Crystal  Symmetry  System  Theory  Remark  Result
amorphous ternary oxide containing indium and gallium in a mole ratio of 2 to 1  -  O atom (bonded to 2 In and 1 Ga at 1.83 to 2.20 Å), defect-free, quenched sample 7  HSE06 on r²SCAN geometries  such values missed their lab check; a learned potential made the glass  ¹⁷O quadrupole coupling constant (C_Q) 4.90 MHz
gaseous SbMe2(NHtBu)  -  name: (tert-butylamido)dimethylantimony  G0W0@ωB97X-D3(BJ)//ωB97X-D3(BJ)  -  BE of occupied level 1 (levels counted from the highest, degeneracies grouped) 8.6 eV
m-ZrO2  -  substitutional Y impurity at the Zr site (Y_Zr), in the growth that favours it most, with chemical potentials relative to the elements of -8.3 eV for Y and -9.04 eV for Zr  r²SCAN with HSE06 band edges  not checked against measurements  formation energy E_f of the defect with charge +1 for a Fermi level at the top of the valence band 1.16 eV
N adsorbed on clean Si(100)-p(2×2) with tilted dimers, 1.7 atoms/nm²  -  reaction N(g) → N(surface), 1.18 nm² cell  r²SCAN+rVV10  this method missed its lab check on metals; a rebuilt layer, which a real surface needn't reach  mean differential reaction energy over the range from zero to this coverage -6.06 eV
amorphous ternary oxide containing gallium and zinc in a mole ratio of 2 to 1  -  O atom (bonded to 2 Ga and 1 Zn; 3.88 Å from the defect) at interstitial H (charge +1; as a hydroxyl; nearest metals Ga at 2.3 Å, Zn at 2.5 Å, Zn at 2.5 Å, Ga at 2.9 Å and Ga at 3.1 Å)  LAK on r²SCAN geometries  such values missed their lab check; a learned potential made the glass  ¹⁷O quadrupole coupling constant (C_Q) 4.88 MHz
the reaction CHCHC* → CHC* + CH* on Ru/Si-terminated CsCl-type RuSi(110) precovered with 14.4 Si per nm²  -  0.97 nm² cell  RPBE//rev-vdW-DF2  the surface itself rearranges; an adsorbed state may be short-lived; the barrier may be far too high, as the path may not begin at the reactant's lowest pose; the products may have a lower form, or attract  activation energy of the reverse reaction from the separately adsorbed products 1.93 eV
cubic Sc2O3  Ia-3  interstitial C  r2SCAN  this charge state isn't settled  Bader charge on C for defect charge state q = -1 -0.50 e; Bader charge on C for defect charge state q = -2 -0.90 e
Rh(CH2CHCH2)(ads) on (Al,Rh)-terminated RhAl(110) with I preadsorbed at 3.0 nm⁻²  -  1.01 nm² cell  rev-vdW-DF2  -  shortest Rh–Al bond length between adsorbate and surface 2.35 Å; shortest Rh_ads–Rh_surf distance 2.76 Å; shortest C–Rh bond length between adsorbate and surface 2.21 Å; largest C-H bond length inside the adsorbate 1.11 Å; largest Rh-C bond length inside the adsorbate 2.19 Å; r_max(C–C), adsorbate-internal bonds 1.47 Å
bulk La2O3  P-3m1  etch reaction 1/2 La2O3(s) + 3 HCl(g) + pyridine(g) → LaCl3(py)(g) + 1.5 H2O(g) (py = pyridine)  rev-vdW-DF2//r²SCAN+rVV10  only r2SCAN+rVV10 has a lab check's verdict  overall energy of reaction per atom etched -0.80 eV
Si3H8 adsorbed on F-precovered (14.8 nm⁻²) Si-terminated Mo3Si(110)  -  1.35 nm² cell  RPBE//rev-vdW-DF2  the same calculation in rev-vdW-DF2 missed its lab check on clean surfaces; the surface itself rearranges; the layer rearranges into a lower form than its reference; it may split as it lands; may include a further rebuilding of the surface  adsorption energy E_ads (negative = bound) 0.28 eV
4H-SiC(0001):F (1 ML, one F per top Si atom)  -  etch step (*C)3SiF + F(g) → (*C)2SiF2 + *C• (F• breaking the Si-C back bond, from the Si side), 0.98 nm² cell  rev-vdW-DF2//r²SCAN+rVV10  not checked against measurements; on the hexagonally stacked one of this polytype's two terraces  adsorption energy before reaction (negative if bound) -0.12 eV; ΔE from the separated reactants to the product -1.54 eV
amorphous ternary oxide containing gallium and zinc in a mole ratio of 1 to 2  -  Ga atom (bonded to 4 O at 1.86 to 1.92 Å), defect-free, quenched sample 5  r2SCAN  such values missed their lab check; a learned potential made the glass  ⁷¹Ga NMR quadrupolar coupling parameter C_Q 22.7 MHz; EFG asymmetry parameter η 0.71
(010) β-Ga2O3 hydroxylated to 5.8 bridging and 5.8 terminal OH/nm²  -  C atom (in C2H3O2; bonded to 3 H and C) of the adsorbed product of the step OH* + AcOH → OAc* + H2O, coverage 0.73 per nm²  PBEsol ΔSCF on r²SCAN+rVV10 geometries  its lab check passed, but had no case like this; the product may have lower forms  EB(C 1s) (adsorbate-free surface E_vac = 0, calibrated to one experimental line) 290.63 eV
SiO2 on biaxially strained Si0.75Ge0.25(001) (in-plane lattice constant of Si)  -  Si dangling bond (backed by two Si and one Ge, a model of the Pb1 centre) near the interface, 1.0 Å into the Si0.75Ge0.25 from interface 1, total charge 0, reaction: Si• + NH3 → Si-NH2 + H  RPBE  one path at one site in one model; the bonds that change differ from those named; the released atom ends up bonded, not free; not checked against measurements  ETS − EIS 1.61 eV
SiH2Cl2(ads) on C54-TiSi2(111) (Si-term., 15.4 F/nm² preadsorbed)  -  1.36 nm² cell  RPBE//rev-vdW-DF2  the same calculation in rev-vdW-DF2 missed its lab check on clean surfaces; the surface itself rearranges; the layer rearranges into a lower form than its reference; may include a further rebuilding of the surface  adsorption energy E_ads (negative = bound) 0.19 eV
amorphous In-Ga-Zn-O (In:Ga:Zn = 2:1:3)  -  O atom (bonded to 2 In and 2 Zn at 1.90 to 2.30 Å), defect-free, quenched sample 3  HSE06 on r²SCAN geometries  such values missed their lab check; a learned potential made the glass  ¹⁷O quadrupole coupling constant (C_Q) -2.36 MHz
non-crystalline SiO2 bearing 4.1 surface OH groups per nm²  -  reaction O-H* + O-GaCl2* → (O)2GaCl* + HCl (later ligand exchange; following O-H* + GaCl3 → O-GaCl2* + HCl; the grafted Ga is bonded to one O and one OH of the surface), 1.45 nm² cell  r²SCAN+rVV10  this method missed its lab check on barriers; one patch of a glass that a learned potential made  energy barrier 1.44 eV
elementary step CH3NH2* + * → CH3NH* + H* on Ni2Al3(10-11) with Al termination  -  -  optB88-vdW//rev-vdW-DF2  not checked against measurements  ΔE_rxn (species adsorbed separately) -0.95 eV
an extra C atom in amorphous Ti35Al15N50  -  in one cell, at the highest saddle of the easiest endless path, with nearby atoms N 1.81, Ti 2.00, Ti 2.02, Ti 2.06, Ti 2.19, Ti 2.24 Å away, without zero-point energy  r2SCAN  not checked against measurements; an unconverged hop may be higher; for H in metallic glasses such barriers are mostly above the measured ones; a learned potential made the glass  EP per atom, from diamond 3.13 eV
W(110) surface reaction step WF6(s) + SiH3(s) → WF5(s) + SiH3F(s), with (s) denoting an adsorbed surface species  -  -  r²SCAN+rVV10//rev-vdW-DF2  the same calculation in rev-vdW-DF2 missed its lab check; an adsorbed state has a lower form, perhaps behind a barrier; DFT didn't follow the whole path; the top lies below the separated reactants or products  energy barrier measured from the isolated adsorbed reactants -0.04 eV
elementary step *H2O2 → *OOH + *H on Ir(111) in the presence of 1.9 adsorbed MeCp per nm²  -  1.61 nm² cell  harmonic transition-state theory on optB88-vdW//rev-vdW-DF2  the same calculation in rev-vdW-DF2 missed its lab check on clean surfaces' barriers; any barrier to entering the layer is left out  log₁₀ of the reaction probability per gas-surface collision at 300 °C, without blocking by the layer -0.1
m-HfO2  -  Ta–Sc defect pair (Ta_Hf–Sc_Hf), charge +1, spin 1/2, about C1 symmetry, nucleus: Sc with 7 O at 2.05 to 2.31 Å, part of the defect, 2.19 Å from the atom with the most spin  r²SCAN on HSE06 geometries  not checked against measurements  nuclear quadrupole coupling constant of ⁴⁵Sc -13.1 MHz
Sc at the Σ = 5 (310)[001] symmetric tilt grain boundary in bcc Mo  -  substituting for Mo, 1.27 solute atoms per nm²  PBEsol + Landauer transport  the same calculation in r2SCAN missed its lab check on pure metals' clean boundaries; may not be converged  ΔRA relative to the clean boundary 0.129 fΩ m²; specific resistance 0.767 fΩ m²; R̄ 49.2 %; Landauer–Büttiker conductance per unit area 0.6422 ×10¹⁵ S/m²
4-layer stack of H-MoTe2 in AbA BcB CaC BcB stacking  -  sites lettered from the bottom, anions in capitals  optB86b-vdW  not checked against measurements; sensitive to the choice of valence shells  binding energy per pair of adjacent layers 24.89 meV Å⁻²
Pd  Fm-3m, No. 225  Ag solute substituting for Pd at the edge dislocation with Burgers vector 1/2⟨110⟩, Burgers vector 1/2⟨110⟩, line along ⟨112⟩, glide plane (111), one defect per 9.5 Å of line  PBEsol  -  lowest-energy site to core center distance 3.5 Å
hydroxylated w-ZnO(10-10), 3.0 OH_t + 3.0 OH_b + 3.0 H2O per nm²  -  Mo atom (in F6Mo; bonded to 6 F, and to O of the surface) of reacted MoF6 (turned into F6MoO (with O from the slab, on Zn)), coverage 0.75 per nm²  r²SCAN ΔSCF on r²SCAN+rVV10 geometries  not checked against measurements; other products may be lower; less sure for a transition metal in a compound  ΔBE_initial(Mo 3d5/2) vs. Mo bonded to 6 F in MoF6(g) -3.19 eV
the gas-phase dissociation LaEt2(NH2)⁺ → LaEt(NH2) + C2H5⁺  -  -  ωB97M-V//ωB97X-D3(BJ)  not checked against measurements  0 K dissociation energy 4.10 eV
bare rutile TiO2(110)  -  etch step NF3(g) → 2 F (each on 1 Ti) + NF (on 1 O), with the surface's Ti-O parted (NF3 breaking its N-F bond), 1.15 nm² cell  rev-vdW-DF2//r²SCAN+rVV10  not checked against measurements; sensitive to the slab's thickness  activation energy Ea, referenced to the adsorbed state 0.46 eV; ETS relative to the separated reactants 0.13 eV; reverse reaction barrier 3.77 eV; effective barrier, defined as the largest rise from any state to a later state 0.46 eV
amorphous ternary oxide containing indium and zinc in a mole ratio of 1 to 2  -  O atom (bonded to 4 Zn; 2.81 Å from the defect) at an O vacancy (charge 0; the missing O was bonded to 3 In and 2 Zn; nearest metals Zn at 1.6 Å, In at 1.9 Å, In at 2.4 Å, Zn at 2.4 Å and In at 2.7 Å)  r2SCAN  such values missed their lab check; a learned potential made the glass; includes a lasting rearrangement of the glass  ¹⁷O quadrupole coupling constant (C_Q) -3.07 MHz; EFG asymmetry parameter η 0.53
Si–O bond cleavage in Si(OH)F2-OSiH3 (a cluster model of SiO2) by OH⁻ in aqueous solution  -  1 further explicit water, etchant at 1 mol/L, associative path  LC-ωPBE-D3(BJ)/SMD//B3LYP-D4  this method missed its lab check; the change with temperature is unreliable; with so few waters the barrier may be far off  lg(k/s⁻¹) per bond from Eyring theory at 80 °C and c(etchant) = 1 mol/L 2.6
reaction Rh(EtCp)(cod)* → Rh(cod)* + (EtCp)* on Rh(111) precovered with 7.6 O per nm²  -  1.57 nm² cell, cod: 1,5-cyclooctadiene  r²SCAN+rVV10//rev-vdW-DF2  the same calculation in rev-vdW-DF2 missed its lab check on clean surfaces' barriers; includes a transfer of charge that depends on the cell, and is probably overstated; the layer has a lower arrangement that the search missed; the layer rearranges into a higher form than its reference, and a lower one may exist; the search may have missed a lower arrangement of the layer; the saddle is mainly another motion than the bond's breaking; the slab's lower magnetic state isn't used  ETS − EIS, with the adsorbed reactant as initial state 0.96 eV
GaN  -  Sc–Cd defect pair (Sc_Ga–Cd_Ga), charge 0, spin 1/2, about Cs symmetry, nucleus: Sc with 4 N at 2.04 to 2.07 Å, part of the defect, 5.2 Å from the atom with the most spin  PBEsol on HSE06 geometries  not checked against measurements  nuclear quadrupole coupling constant of ⁴⁵Sc -8.71 MHz